First-principles data

Within rev-vdW-DF2, Ti(N(CH3)2)4 adsorbed on Si/Ti-terminated C54-TiSi2(131) (axes a < b < c) (remark: some starts fell apart, so it may be short-lived) is found to have a ΔZPE_ads of 0.16 eV, a q$_{ads}$ (Bader) of -0.61 e, a Δφ on adsorption at 1.84 nm² per adsorbate of -0.90 eV and a largest harmonic frequency of the adsorbed species of 3089 cm^-1.
RuF4 adsorbed on Ru/Si-terminated CsCl-type RuSi(110) was studied in rev-vdW-DF2, where its ΔZPE_ads equals 0.02 eV, its q$_{ads}$ (Bader) equals -2.29 e, its Δφ on adsorption at 0.97 nm² per adsorbate equals 0.04 eV and its largest harmonic frequency of the adsorbed species equals 400 cm^-1.
Within rev-vdW-DF2, SiCl3N(C(CH3)(NCH3))(CH3) adsorbed on Ni-terminated δ-Ni2Si(100) (axes b < a < c) (remark: a lower, chelated state may have been missed; some starts fell apart, so it may be short-lived) is found to have a ΔZPE_ads of 0.03 eV, a q$_{ads}$ (Bader) of 0.01 e, a Δφ on adsorption at 1.57 nm² per adsorbate of -1.01 eV and a largest harmonic frequency of the adsorbed species of 3062 cm^-1.
Within rev-vdW-DF2, Rh(211) with adsorbed SiHCl$_3$ (remark: some starts fell apart, so it may be short-lived) is found to have a ΔZPE_ads of -0.01 eV, a q$_{ads}$ (Bader) of 0.02 e, a Δφ on adsorption at 1.07 nm² per adsorbate of -0.46 eV and a largest harmonic frequency of the adsorbed species of 2026 cm^-1.
Mo(110) with adsorbed MoOF$_4$ was studied in rev-vdW-DF2, where its ΔZPE_ads equals -0.01 eV, its q$_{ads}$ (Bader) equals -2.01 e, its Δφ on adsorption at 1.12 nm² per adsorbate equals 0.43 eV and its largest harmonic frequency of the adsorbed species equals 607 cm^-1.
Within rev-vdW-DF2, the adsorbed TaCl$_4$ species on the N-terminated (10$\bar{1}$1) facet of ε-phase TaN is found to have a ΔZPE_ads of 0.03 eV, a q$_{ads}$ (Bader) of -0.57 e, a Δφ on adsorption at 1.12 nm² per adsorbate of 0.72 eV and a largest harmonic frequency of the adsorbed species of 332 cm^-1.
Within rev-vdW-DF2, HCHO/HfSi(210) (Si termination, lattice parameters b < c < a) is found to have a ΔZPE_ads of 0.06 eV, a q$_{ads}$ (Bader) of -1.13 e, a Δφ on adsorption at 1.07 nm² per adsorbate of 0.06 eV and a largest harmonic frequency of the adsorbed species of 2910 cm^-1.
Within rev-vdW-DF2, SiF$_2$/PtSi(011), Si-terminated, axes b < a < c is found to have a ΔZPE_ads of 0.06 eV, a q$_{ads}$ (Bader) of 0.27 e, a Δφ on adsorption at 1.58 nm² per adsorbate of 0.24 eV and a largest harmonic frequency of the adsorbed species of 842 cm^-1.
SiCl3N(CH3)2 adsorbed on Si-terminated Mo5Si3(110) was studied in rev-vdW-DF2, where its ΔZPE_ads equals 0.02 eV, its q$_{ads}$ (Bader) equals -0.02 e, its Δφ on adsorption at 1.01 nm² per adsorbate equals -0.25 eV and its largest harmonic frequency of the adsorbed species equals 3031 cm^-1.
MoCl$_5$ on β-Mo$_2$N(001) with both Mo and N atoms in the terminating layer was studied in rev-vdW-DF2, where its ΔZPE_ads equals 0.04 eV, its q$_{ads}$ (Bader) equals -1.36 e, its Δφ on adsorption at 1.08 nm² per adsorbate equals 1.37 eV and its largest harmonic frequency of the adsorbed species equals 333 cm^-1.
Within rev-vdW-DF2, CO2 adsorbed on Si-terminated CoSi2(111) is found to have a ΔZPE_ads of 0.01 eV, a q$_{ads}$ (Bader) of -1.42 e, a Δφ on adsorption at 1.12 nm² per adsorbate of 0.19 eV and a largest harmonic frequency of the adsorbed species of 1292 cm^-1.
Within rev-vdW-DF2, CH3NCH2 adsorbed on Si-terminated ZrSi2(021) (axes c < a < b) is found to have a ΔZPE_ads of 0.07 eV, a q$_{ads}$ (Bader) of -1.30 e, a Δφ on adsorption at 0.92 nm² per adsorbate of -0.67 eV and a largest harmonic frequency of the adsorbed species of 2991 cm^-1.